Computed values

Task: estimate the MACE-MPA-0 (machine-learned potential) result for hexagonal Ba6AgIn [P-6m2].
Answer: volume 46 Å³/atom

Task: estimate the PBEsol+SOC result for rhombohedral TiTaC2 [R-3m].
Answer: density of states within about 0.2 eV of the Fermi level 0.299 states/eV per atom and mean Fermi velocity 6.687 10⁵ m/s

Task: estimate the HSE06 result for a sheet of GeScSbTe4 (remark: doubtful: the step to a band edge, which was taken from another method's bands, may not hold here).
Answer: calculated band gap 0.2 eV

Task: estimate the GFN1-xTB (tight binding) result for Ga4NPAs2 [R3m].
Answer: volume 21 Å³/atom

Q: What does PBEsol give for tetragonal Bi2O2Se [I4/mmm] (uniaxial ε_[001] = +1.5%, ε⊥ = 0)?
A: The lowest optical phonon at the zone centre (negative if imaginary) is 53.30 cm⁻¹.

Task: estimate the vdW-DF-cx result for monoclinic ZrPtS4 [P2/m].
Answer: calculated smallest direct gap 0.727 eV

Q: What does PBEsol give for monoclinic Pt5AgCu3Al3 [P2/m]?
A: The shortest distance from Ag to its first shell of neighbours is 2.635 Å and the longest distance from Ag to its first shell of neighbours is 2.787 Å.

Task: estimate the PBEsol result for PdAs2O6 [P-31m].
Answer: formation energy -0.9 eV/atom

Q: What does PBEsol give for tetragonal NaLaTi2O6 [I-42m] (-2.4% (100) biaxial strain)?
A: The calculated smallest direct gap is 2.010 eV.

Q: What does PBE give for Sr2TiMnO6 [P4/mmm] (at 4 GPa) (remark: not the ground state)?
A: The volume is 12 Å³/atom.

Task: estimate the PBE+rVV10L result for cubic FeGa4 [Im-3m] (remark: doubtful).
Answer: density of states within about 0.4 eV of the Fermi level 0.765 states/eV per atom, shear modulus (Hill average) 53.23 GPa, Young's modulus (Hill average) 135.3 GPa, elastic constant C11 165.4 GPa, elastic constant C12 65.10 GPa and elastic constant C44 55.39 GPa

Task: estimate the MACE-MPA-0 (machine-learned potential) result for tetragonal NaAu2N [P4/mmm].
Answer: formation energy 0.3 eV/atom